ωB97M-V/SMD//B3LYP-D4 predicts that the first intermediate in the aqueous cleavage of the Ti-O bond of Ti(OSiH3)2(OH)-OSiH3 (a cluster model of a silicate of Ti) by HF (3 further explicit waters, etchant at 1 mol/L, a path on which the metal first binds the new group; at this point: with the bond whole and a new group other than water on the metal) has a Wiberg bond index (WBI) for the Ti-O bond to the departing group of 0.83, an IAO charge on the central Ti atom of 1.49 e, an IAO charge q(O) of the leaving atom of -0.90 e and a Ti–F Wiberg index for the newly created bond of 0.65. ωB97M-V/SMD//B3LYP-D4 predicts that the fourth transition state in the aqueous cleavage of the Ti-O bond of Ti(OH)3-OSi(OH)3 (a cluster model of a silicate of Ti) by H3PO4 (3 further explicit waters, etchant at 1 mol/L, a path on which the metal first binds the new group; at this point: Ti-O breaks) has a Wiberg bond index (WBI) for the Ti-O bond to the departing group of 0.09, an IAO charge on the central Ti atom of 1.50 e and an IAO charge q(O) of the leaving atom of -0.90 e. ωB97M-V/SMD//B3LYP-D4 gives the third intermediate in the aqueous cleavage of the Ti-O bond of TiF3-OSi(OH)3 (a cluster model of a silicate of Ti) by HF2⁻ (3 further explicit waters, etchant at 1 mol/L, a path on which the metal first binds the new group; at this point: with the bond whole and a new group other than water on the metal) a Wiberg bond index (WBI) for the Ti-O bond to the departing group of 0.27, an IAO charge on the central Ti atom of 1.66 e and an IAO charge q(O) of the leaving atom of -0.89 e.